With r2SCAN+rVV10, we obtain for the reaction Ge-H* + GaMe3 → Ge-GaMe2* + CH4 (ligand exchange on a hydrogen-ended surface) on 2×1-reconstructed Ge(100) with each dimer atom terminated by one H (1.28 nm² supercell) a length of the newly formed Ga-Ge bond in the product of 2.45 Å.